DFT results

Task: estimate the ωB97M(2) with measured sublimation enthalpies and rev-vdW-DF2's formation energy of the solid result for the reaction 3/2 Ti(N(CH3)2)2Cl2(g) + 5 Al(C2H5)3(g) → TiAl(s) + 3 Al(N(CH3)2)(C2H5)2(g) + Al(C2H5)2Cl(g) + 1/2 TiCl4(g) + 7/2 C2H4(g) + 7/2 C2H6(g) (remark: the same calculation in ωB97M-V missed its lab check).
Answer: ΔH$_{r}$ at 298 K 0.17 eV

Task: estimate the r²SCAN with a full core hole result for an O atom (neighbours Ga at 1.81 Å (which has 4 O), Zn at 1.95 Å (4 O), In at 2.19 Å (6 O)) in amorphous mixed oxide of indium, gallium and zinc in the atomic proportions 1:2:1 (sample 7, generated by quenching, no defect introduced, smeared by 1 eV, energy axis anchored to the peak position measured for ZnO) (remark: not checked against measurements; a learned potential made the glass).
Answer: cross section at the 1st of 3 maxima in the O K-edge NEXAFS spectrum 0.91 Mb, O K-edge XAS peak cross-section (peak 2 of 3) 1.23 Mb and absolute height of the 3rd of 3 oxygen K-edge absorption peaks 0.38 Mb

Q: What does HISS give for the O-on-C substitutional center near the interface of SiO$_{2}$ with the polar basal planes of 4H-SiC (0.1 Å into amorphous SiO$_{2}$ from interface 2 (C face, (000$\bar{1}$), of 4H-SiC), site bonded to 4 Si) (remark: one site in one model; the same calculation in HSE06 missed its lab check)?
A: The thermodynamic transition level ε(+2/+1) relative to the 4H-SiC valence band maximum is 1.97 eV and the thermodynamic transition level ε(+1/0) relative to the 4H-SiC valence band maximum is 2.14 eV.

Q: What does DFT-r2SCAN give for beryllium diffusion by exchange with a vacancy in Ni$_{3}$Si (Pm$\bar{3}$m) (at a Ni lattice site with a paired Ni vacancy, rich limits bounded by the pure elements or by spontaneously forming vacancies, no competing compounds included) (remark: this method missed its lab check; an upper bound; diffusion in real samples may be far faster)?
A: The Ni-rich activation energy for diffusion via equilibrium vacancies is 2.65 eV and the Si-rich activation energy for diffusion via equilibrium vacancies is 2.07 eV.

Q: What does rev-vdW-DF2 give for SiCl2CH3 adsorbed on Co/Si-terminated CoSi2(110)?
A: The net Bader charge of the adsorbate is -0.11 e, the adsorption-induced work function change at a coverage of one adsorbate per 1.21 nm² is -0.09 eV and the harmonic ν$_{max}$ of the adsorbate is 3031 cm-1.

Q: What does PBEsol ΔSCF on r²SCAN+rVV10 geometries give for an N atom (bonded to 2 C and Hf) of intact adsorbed HfCp(NMe2)3 on clean Ge(100)-p(2×2) surface with asymmetric dimers (adsorbed at an areal density of 0.78/nm²) (remark: not checked against measurements; partly dissociated, with a bond stretched by over 18%)?
A: The N 1s CLS referenced to N bonded to 2 C and Hf in free CpHf(NMe2)3, average of 3 like atoms is 0.03 eV.

Q: What does r²SCAN+rVV10 give for Cu(111)-supported Re4 cluster (no reaction with the surface) (remark: this method missed its lab check)?
A: The E(heaped or upright) − E(flat-lying) is 1.78 eV.

Q: What does RPBE//rev-vdW-DF2 give for CH$_{2}$CHCHCO adsorbed on the Al/Ru-terminated RuAl(110) surface (remark: the same calculation in rev-vdW-DF2 missed its lab check)?
A: The adsorption energy E$_{ads}$ (negative = bound) is -1.33 eV and the formation energy relative to CH$_{4}$(g), H$_{2}$O(g) and H$_{2}$(g) is 5.39 eV.

Q: What does r²SCAN ΔSCF on r²SCAN+rVV10 geometries give for an O atom (bonded to Ru, and to P of the surface; one of 2 alike) of intact adsorbed RuO4 on bare InP(110) (coverage 0.68 per nm²) (remark: not checked against measurements; partly dissociated, with a bond stretched by over 18%; at best metastable, as a reacted form is lower)?
A: The chemical shift ΔE$_{b}$ of the oxygen 1s binding energy relative to oxygen bonded to ruthenium in RuO$_{4}$ vapour is -4.28 eV, the initial-state term of ΔE$_{B}$(O 1s) relative to O attached to Ru in RuO$_{4}$ gas is -2.52 eV and the final-state contribution to the O 1s core-level shift relative to O bonded to Ru in gas-phase RuO$_{4}$ is -1.76 eV.

Task: estimate the DD-PBE0 on HSE06 geometries result for interstitial fluorine complexed with lithium at the zinc position in GaInO$_{4}$Zn (P2/m) (Ga and Zn ordered in rows, charge -1, spin 1/2, about C1 symmetry, nucleus: Ga with 4 O at 1.82 to 1.87 Å, 1.82 Å from the atom with the most spin) (remark: the isotropic part lacks core polarization).
Answer: isotropic hyperfine parameter a(⁶⁹Ga) -88.0 MHz and axial hyperfine coupling constant b of ⁶⁹Ga (with A∥ = a + 2b) 1.64 MHz

Task: estimate the r²SCAN+rVV10 result for Cl2 adsorbed on bare AlN(10-10) (coverage 1.08 per nm², intact) (remark: at best metastable, as a reacted form is lower in r2SCAN+rVV10).
Answer: slab deformation energy 0.19 eV, adsorbate preparation energy 0.44 eV, interaction term of the adsorption energy, with adsorbate and surface in their deformed geometries -1.91 eV, nonlocal correlation contribution to the adsorption energy (dispersion) -0.17 eV, change in vibrational zero-point energy (ZPE) due to adsorption 0.02 eV and highest-frequency harmonic mode of the adsorbate 371 cm-1

Task: estimate the DD-PBE0 on HSE06 geometries result for manganese at the gallium position complexed with indium at the gallium position in GaN (charge -1, spin 5/2, about Cs symmetry, nucleus: Ga with 4 N at 1.89 to 1.96 Å, 3.24 Å from the atom with the most spin, mean of 2 alike) (remark: the isotropic part lacks core polarization).
Answer: isotropic hyperfine parameter a(⁶⁹Ga) 11.0 MHz and axial hyperfine coupling constant b of ⁶⁹Ga (with A∥ = a + 2b) 0.60 MHz

Q: What does optB86b-vdW give for 1L-PtSe$_{2}$ on polar 1L-Al$_{2}$Se$_{3}$ (α-In$_{2}$Se$_{3}$ type) (1×1/1×1 stacking, polar layer strained to match, polarization pointing toward PtSe$_{2}$ on its tetrahedral side) (remark: not checked against measurements)?
A: The E$_{v}$ vs. top-surface vacuum level is -4.880 eV and the conduction band edge with respect to the vacuum level above the slab is -4.464 eV.

Q: What does PBEsol on HSE06 geometries give for lutetium at the hafnium position complexed with indium at the hafnium position in monoclinic HfO$_{2}$ (P2$_{1}$/c) (charge -1, spin 1/2, about C1 symmetry, nucleus: In with 7 O at 2.11 to 2.38 Å, part of the defect, 2.28 Å from the atom with the most spin) (remark: this charge is never the stable one; the isotropic part lacks core polarization)?
A: The isotropic part of the ¹¹⁵In hyperfine interaction is -64.1 MHz and the ¹¹⁵In anisotropic HF coupling A$_{aniso}$ (A∥ = A$_{iso}$ + 2A_aniso) is -0.80 MHz.

Q: What does vdW-DF2 give for WCl5 adsorbed on bare Ni(111) (coverage 1.20 per nm², intact) (remark: the same calculation in r2SCAN+rVV10 missed its lab check)?
A: The adsorption energy (negative if bound) is -1.91 eV.

Q: What does RPBE on r²SCAN geometries give for cadmium at the nitrogen position in AlNTi$_{2}$ (P6$_{3}$/mmc) (remark: not checked against measurements)?
A: The Cd impurity formation energy, referenced to bulk Cd and N$_{2}$ is 9.78 eV.

Task: estimate the r²SCAN+rVV10//rev-vdW-DF2 result for the reaction Al(MeCp)* → Al* + (MeCp)* on Al-terminated D023-ZrAl3(110) (remark: this method puts whole depositions too far uphill).
Answer: ΔE$_{rxn}$ (species adsorbed separately) 0.04 eV

Task: estimate the LAK ΔSCF on r²SCAN geometries result for an O atom (neighbours Ga at 1.80 Å (which has 4 O), In at 2.05 Å (5 O), Zn at 2.08 Å (5 O); 2.51 Å from the defect) at an O vacancy holding two H (charge 0; as two H on metals; the missing O was bonded to 1 Ga and 3 Zn; nearest metals Zn at 1.9 Å, Zn at 2.0 Å, Zn at 2.5 Å, Ga at 3.2 Å and Zn at 3.3 Å) in amorphous mixed oxide of indium, gallium and zinc in the atomic proportions 2:1:3 (remark: not checked against measurements; a learned potential made the glass).
Answer: core-electron binding energy shift ΔCEBE of O 1s from the O mean in the defect-free film -0.43 eV

Q: What does r²SCAN+rVV10 give for Mg_4 on low-temperature (α) cristobalite SiO$_{2}$(101), 4.9 F·nm⁻² (most stable flat-lying geometry) (remark: the flat form may be barely stable, or a saddle; the flat form isn't level)?
A: The shortest Mg-Mg distance in the cluster is 3.19 angstrom, the shortest interatomic distance to F in the surface is 3.48 angstrom, the cluster net charge from Bader analysis is 0.18 e, the net Hirshfeld spin moment of the cluster is 0.0 Bohr magnetons and the cluster–substrate binding energy excluding the relaxation of the detached cluster (positive = bound) is 0.38 eV.

Q: What does ωB97M-V/SMD//B3LYP-D4 with no outer waters give for the aqueous conversion of [Hf(C9H6NO)(OH)(H2O)5]²⁺ (dodecahedral, singlet, ligand bound by 1 phenolic O and 1 ring N) to [Hf(C9H7NO)(OH)2(H2O)4]²⁺ (capped trigonal prismatic, singlet, ligand bound by 1 phenolic O, protonated at ring N) (balanced by liquid water; ligand, in any protonation state: 8-hydroxyquinolinate) (remark: not checked against measurements)?
A: The standard Gibbs energy change at 25 °C is 4.5 kJ mol⁻¹.

Task: estimate the harmonic transition-state theory on rev-vdW-DF2 result for the reaction Mo(PhMe)2* → Mo(PhMe)* + PhMe* on Mo(110) precovered with 9.1 H per nm² (in-plane cell area 1.75 nm²) (remark: this method missed its lab check on clean surfaces' barriers; the path may rise further; any barrier to entering the layer is left out; only an estimate, as no saddle converged; may be too fast, as any rise to the separated fragments isn't counted).
Answer: log₁₀ of the reaction probability per gas-surface collision at 300 °C, without blocking by the layer 0.0

Task: estimate the HSE06 on r²SCAN geometries result for an O atom (bonded to 1 Ga and 2 Zn; 3.74 Å from the defect) at an O vacancy holding two H (charge +2; as one H on metal and a hydroxyl; the missing O was bonded to 1 Ga and 3 Zn; nearest metals Ga at 1.7 Å, Zn at 2.1 Å, Zn at 2.3 Å, Zn at 2.9 Å and Ga at 3.4 Å) in non-crystalline Ga-Zn oxide of metal composition Ga:Zn = 1:2 (remark: such values missed their lab check; a learned potential made the glass).
Answer: ¹⁷O C_Q 4.71 MHz

Q: What does PBEsol on r²SCAN+rVV10 geometries give for a free-standing (100) slab of polar orthorhombic (Pca21) ZrO$_{2}$ with 6 cation layers (polarization along c, 1×2 supercell of 51 Å², unpassivated, 1 Ca on Zr sites plus 1 V_O, dopants in the central layers) (remark: not checked against measurements; the doped film is only metastable; includes a rearrangement of a face)?
A: The E$_{sol}$(Ca) per Ca, rocksalt CaO absorbed, monoclinic ZrO$_{2}$ expelled is 0.907 eV per Ca and the abs. change in face-to-face E$_{vac}$ offset (doped vs. undoped) is 0.35 eV.

Q: What does rev-vdW-DF2 on r²SCAN+rVV10 geometries give for one triplet O2 molecule in borosilicate glass with four B to 15 Si (modelled as Si30B8O72) (at one cell's lowest site, centred 3.22 Å from the nearest atom of the undisturbed glass, closest contact O to B 3.16 Å) (remark: not checked against measurements; the glass is a bond-switching model; the search can miss sites where the gas takes an electron or reacts)?
A: The solution energy (relative to the free gas, negative if bound) is -0.27 eV.